Computed values

Calculations on a missing oxygen atom neighboring a missing hafnium atom (v_O–v_Hf) in m-hafnium oxide (on O bonded to 3 Hf at 2.08 Å on average, magnetization 0 μB per cell at charge -2 and 1 μB per cell at charge -3, not the lowest-energy form at charge -3) with r2SCAN meta-GGA (remark: such energies were too low in their lab check) yield a vertical optical transition energy for electron ionization at q = -3 of 1.57 eV.

Calculations on a hydrogen interstitial neighboring a scandium atom occupying a hafnium lattice site (H_i–Sc_Hf) in ordered Hf0.5Zr0.5O2 in Pc (spin magnetic moments of 1 and 0 μB in charge states +1 and 0, respectively, metastable in charge state +1) with DD-r2SCAN (remark: the host also self-traps holes; such values missed their lab check) yield an E_abs for hole photoemission to the valence band from q = +1 (vertical) of 2.25 eV.

Calculations on a missing oxygen atom neighboring a fluorine atom occupying an oxygen lattice site (v_O–F_O) in alpha-quartz silica in P3_221 (spin magnetic moments of 1 and 0 μB in charge states 0 and -1, respectively, metastable in charge state 0) with r2SCAN meta-GGA (remark: it has rearranged away from the named sites; such energies were too low in their lab check) yield a vertical optical transition energy for electron ionization at q = -1 of 5.36 eV and an E_em^vert (h⁺ capture, initial q = -1) of 1.25 eV.